Calculated properties

S3TeW2, nanosheet by DFT-HSE06 (remark: doubtful) => VBM depth below vacuum 6.21 eV
Hg6S3Se2Te, nanosheet, biaxial in-plane strain ε = +2.4% by SCAN (remark: doubtful) => VBM depth below vacuum 5.61 eV
WMo2S6, sheet, +1.5% biaxial strain in its plane by rev-vdW-DF2 => VBM depth below vacuum 5.91 eV
tin disulfide, nanosheet, biaxial in-plane strain ε = +2% by SCAN => VBM depth below vacuum 7.26 eV
BiSb3SeTe5, nanosheet, +4% in-plane uniaxial strain perpendicular to the shortest lattice vector by DFT (LDA) (remark: doubtful) => VBM depth below vacuum 5.33 eV
S3SeSn2, nanosheet by HSEsol => VBM depth below vacuum 6.89 eV
Mo2S2SeTe, sheet by r2SCAN+rVV10 (remark: doubtful) => VBM depth below vacuum 5.89 eV
Hf3Se8Ti, nanosheet by DFT-HSE06 => VBM depth below vacuum 6.00 eV
Ge2SeTe, sheet, +1.5% biaxial strain in its plane by DFT-PBEsol (remark: doubtful) => VBM depth below vacuum 4.40 eV
magnesium chloride, nanosheet, biaxial in-plane strain ε = +0.5% by DFT (LDA) => VBM depth below vacuum 8.36 eV
MoO6W, nanosheet by DFT (LDA) (remark: doubtful) => VBM depth below vacuum 9.02 eV
Ge2Bi2Te5, sheet by DFT-HSE06 => VBM depth below vacuum 5.36 eV
Tl2O, sheet by DFT-HSE06 => VBM depth below vacuum 5.18 eV
antimony sulfide, nanosheet, ε = +1.6% along the shortest lattice translation, zero transverse strain by PBEsol+D3 => VBM depth below vacuum 5.58 eV
vanadium(III) chloride, nanosheet by HSEsol (remark: doubtful: this k-mesh is coarse for a metal) => VBM depth below vacuum 7.81 eV
Bi2Ge2Se5, nanosheet by revTPSS => VBM depth below vacuum 5.57 eV
zirconium dioxide, nanosheet by DFT-PBEsol => VBM depth below vacuum 7.90 eV
SeSn2Te, nanosheet, biaxial in-plane strain ε = +1.2% by r2SCAN-L => VBM depth below vacuum 4.31 eV
SSe3Zr2, nanosheet by HSE06@PBE => VBM depth below vacuum 6.22 eV
HfS2, sheet by DFT-PBEsol => VBM depth below vacuum 6.37 eV
B2NSb, nanosheet, biaxial in-plane strain ε = +2.25% by DFT-PBEsol => VBM depth below vacuum 4.58 eV
BiSbTe3, nanosheet, ε = +4% along the shortest lattice translation, zero transverse strain by HSEsol => VBM depth below vacuum 5.57 eV
GeSb2Te4, sheet, -2% uniaxial strain along a shortest lattice vector by DFT (LDA) (remark: doubtful) => VBM depth below vacuum 5.13 eV
chromium(III) oxychloride, nanosheet, +1% in-plane uniaxial strain perpendicular to the shortest lattice vector by DFT-PBEsol => VBM depth below vacuum 5.62 eV
ClScTe, nanosheet by DFT (LDA) (remark: doubtful) => VBM depth below vacuum 5.48 eV
AlCl6Sc, nanosheet, biaxial in-plane strain ε = +1.5% by DFT-PBEsol => VBM depth below vacuum 8.08 eV
Cs2O, sheet by r2SCAN+rVV10 => VBM depth below vacuum 1.80 eV
In3GaTe4, sheet, +1.5% uniaxial strain along a shortest lattice vector by DFT (LDA) => VBM depth below vacuum 5.59 eV
WSSe, sheet by DFT-r2SCAN (remark: doubtful) => VBM depth below vacuum 5.98 eV
SeSnTe, nanosheet, biaxial in-plane strain ε = +3% by DFT-HSE06 => VBM depth below vacuum 6.11 eV
Pt3S2Se2Te2, nanosheet, biaxial in-plane strain ε = +1% by DFT-r2SCAN => VBM depth below vacuum 5.45 eV
indium monoselenide, nanosheet, uniaxial Δa/a0 = +0.8%, with a the shortest lattice vector by PBEsol+D3(BJ) => VBM depth below vacuum 6.05 eV